Q: What does TASK give for TaNbReS₆ [Cm]?
A: The density of states within about 0.2 eV of the Fermi level is 0.195 states/eV per atom.